Ti₃NbFe₂(110) in No. 123, 4.1 Å thick | LDA | work function 3.84 eV
Ga₂SeSTe in No. 9 | WC | median energy of the optical transitions 4.642 eV
delta-chromium metal, vanadium substitutional (14-fold site), sublattice concentration 1/32 | rev-vdW-DF2 | density of states within about 0.4 eV of the Fermi level 0.837 states/eV per atom
Hf₂Ti₃VN₆ in No. 6 | HSE06 | density of states within about 0.4 eV of the Fermi level 0.245 states/eV per atom | spin polarisation near the Fermi level -8.43 % | largest spin moment on one atom 2.044 μB
Sn₂ZrF₈ in No. 12, two-dimensional (2D) nanosheet, 2L | r2SCAN+rVV10 | ionization potential 6.74 eV
zirconium titanate(001) in No. 4, 10.2 Å thick | SCAN | ionization potential 4.24 eV
Ge₈SiC in No. 44, Sb_Si, sublattice concentration 1/5 | PBEsol | density of states within about 0.4 eV of the Fermi level 0.130 states/eV per atom
CaLaPt4In2 in P-6m2, Ag substituting for Pt (next to 3 Ca, 3 In, 1 La and 4 Pt), 1 in 16 | HSE06 | density of states within about 0.4 eV of the Fermi level 0.375 states/eV per atom
AgGe₂As₃(010) in No. 9, 6.1 Å thick | vdW-DF-cx | work function 4.84 eV
Al₄In₂N₅As in No. 1 | r2SCAN | volume 13.5 Å³ per atom
MgZrAu₆ in No. 12 | r2SCAN | lattice constant a 9.131 Å | lattice constant b 4.207 Å | lattice constant c 8.341 Å
MnRhTe(110) in No. 216, 6.4 Å thick | HSE06 | work function 4.41 eV
zinc silicate-V, Co_Zn (site 2 of 3), sublattice concentration 1/8 | PBEsol | net spin moment of the cell 3 μB | largest spin moment on one atom 2.569 μB
ZrTiSnS₆, V_Sn⁰ in a sheet, periodic cell with 36 atoms | HSE06 | calculated widest gap near the Fermi level 1.528 eV | calculated gap between filled and empty levels 1.528 eV
Ni₈InSn₂ in No. 71 | PBEsol (remark: without LO-TO splitting) | highest zone-center phonon frequency 266 cm⁻¹
Ti₂InN MAX phase(112̄0), 6.1 Å thick | r2SCAN+SOC | density of states within about 0.2 eV of the Fermi level 0.558 states/eV per atom